DFT results

An N atom (bonded to 2 C and Hf, and to Ti of the surface; N-C 1.47 Å, N-Hf 2.16 Å, N-surface Ti 2.29 Å) of intact adsorbed HfCp(NMe2)3 on clean TiN(100) surface (adsorbate coverage of 0.86 per nm²) was studied in r²SCAN ΔSCF on r²SCAN+rVV10 geometries (remark: its lab check passed, but had no case like this), where its initial-state contribution to the N 1s core-level shift relative to the substrate peak equals 1.23 eV.